Computed values

YPdZn4 [R3m] / PBEsol / lowest zone-center optical phonon frequency (negative if imaginary): 74.33 cm^-1
FePd2Cu [No. 123] / r2SCAN / a-axis length: 2.766 Å / lattice parameter c: 7.066 Å / mass density: 10.20 g/cm³ / mean nearest-neighbor separation: 2.633 Å
K4IBrCl2F4 [No. 38], -3% biaxial strain in the (001) plane / PBEsol / volume: 23.4 Å³ per atom
ZrAuAl [No. 187] / HSE06 / elastic tensor component C33: 198.3 GPa / elastic tensor component C44: 90.71 GPa / largest normal-mode wavenumber at the simulation cell's Brillouin-zone center: 335.3 cm^-1 / polycrystalline Poisson's ratio ν (Hill average): 0.251 / longitudinal sound velocity v_l (polycrystalline): 5.112 km s⁻¹ / transverse elastic wave velocity in the polycrystal: 2.948 km s⁻¹
Ti2MoGa [No. 123] / MS1 / volume: 15.8 Å³ per atom
RbInF2Cl2 [P4/mmm] / HSE06 / calculated energy gap: 4.87 eV
CuGa3Bi2Se2 [No. 115] / HSE06 / enthalpy of formation: -0.26 eV atom⁻¹
infinite-layer CaCuO2, +1% uniaxial strain along [100] / r2SCAN / calculated energy gap: 0.00 eV [measured: unstrained CaCuO2 (P4/mmm): band gap 1.5 eV]
KZrTe2 [No. 160] / mTASK / calculated energy gap: 0.00 eV
ordered Mg0.5Hg0.25Zn0.25S [No. 156], at 2 GPa / PBEsol / calculated energy gap: 1.18 eV
MoIr5 [No. 65] / LDA / average DOS within approximately ±0.2 eV of the Fermi level: 0.730 states/eV per atom
Ta2Ti2Ru [No. 139] / MACE-MPA-0 (machine-learned potential) / bulk modulus: 146 GPa
YCrF6 [No. 148], -4.5% biaxial strain in the (0001) plane / PBEsol / lowest zone-center optical phonon frequency (negative if imaginary): 77.84 cm^-1
MgTiZrPd [No. 35] / r2SCAN / average DOS within approximately ±0.4 eV of the Fermi level: 0.654 states/eV per atom / largest normal-mode wavenumber at the simulation cell's Brillouin-zone center: 267.5 cm^-1
VZrCN [R3m] / HSE06 / enthalpy of formation: -1.04 eV atom⁻¹
VP2 [No. 191] / HSE06 / calculated energy gap: 0.00 eV
Lu2RuP [Amm2] / PBEsol / lowest zone-center optical phonon frequency (negative if imaginary): 83.10 cm^-1
orthorhombic PdSi, -2.4% biaxial strain in the (100) plane / LAK / average DOS within approximately ±0.2 eV of the Fermi level: 0.261 states/eV per atom
YZrTi2P2 [I4mm] / r2SCAN / elastic tensor component C33: 232.0 GPa / elastic tensor component C44: 90.66 GPa / polycrystalline Poisson's ratio ν (Hill average): 0.241 / longitudinal sound velocity v_l (polycrystalline): 6.657 km s⁻¹ / transverse elastic wave velocity in the polycrystal: 3.887 km s⁻¹ / Debye temperature (elastic): 492.6 K
KLuSe2 [No. 164] / PBEsol / volume: 27.4 Å³ per atom
BaGaAlSe4 [No. 125] / HSE06 / enthalpy of formation: -1.37 eV atom⁻¹
Cs2Ge2O3 [No. 166] / r²SCAN+rVV10 / electron band mass: 0.35 m_e
CaPd3Au2 [No. 191] / PBEsol / elastic tensor component C33: 277.1 GPa / elastic tensor component C44: 46.58 GPa / unscreened plasma energy averaged over polarisation directions: 4.515 eV / Drude ħω_p (ab-plane component): 3.945 eV / c-axis Drude plasma frequency: 5.478 eV / (ρλ)_avg over directions: 14.36 10⁻¹⁶ Ω m²
MgCd2Ti3Ru3Ir3 [No. 44] / MACE-MPA-0 (machine-learned potential) / volume: 15.4 Å³ per atom
Rb2NaIrCl6 [Fm-3m] / MACE-MPA-0+D3(BJ) (machine-learned potential) / enthalpy of formation: -1.57 eV atom⁻¹
CuTaN2 [No. 141] / TM / enthalpy of formation: -0.48 eV atom⁻¹
Cd3Hg3Se2TeS3 [Cm] / HSE12 / calculated energy gap: 0.76 eV
V5Pd [Cmmm], at 3 GPa / HSE06 / volume: 13.1 Å³ per atom
ZrW2S5Se [Cm] / SCAN+rVV10 / volume: 20.3 Å³ per atom
Y2CuPt [Fm-3m] / SCAN / enthalpy of formation: -0.92 eV atom⁻¹
Al2B3N5 [No. 160], at 20 GPa / LAK / volume: 7.3 Å³ per atom
MgInNO [No. 26] / HSE06 / enthalpy of formation: -1.13 eV atom⁻¹